Q: What does r2SCAN give for Sr₂AlO₃F (space group P4/nmm)?
A: The volume is 13.1 Å³/atom.

Task: estimate the HSE06 result for CaBeSi₂As₄ (space group I4̄).
Answer: volume 22.9 Å³/atom

Task: estimate the r2SCAN result for P₄ON₆ (space group Pnnm).
Answer: volume 13.0 Å³/atom

Q: What does r2SCAN give for PrNiZn4 (space group P-6m2)?
A: The volume is 16.6 Å³/atom.

Task: estimate the r2SCAN result for CuGeF₆ (space group P1̄).
Answer: volume 11.7 Å³/atom

Q: What does r2SCAN+U give for Bi3FeMo2O12 (space group C2/c)?
A: The volume is 13.8 Å³/atom.

Task: estimate the r2SCAN result for K₂BaMg₂Pb₅ (space group Immm).
Answer: volume 34.8 Å³/atom

Q: What does r2SCAN+rVV10 give for Pb₂As₃O₆Br (space group P2₁/m)?
A: The volume is 18.5 Å³/atom.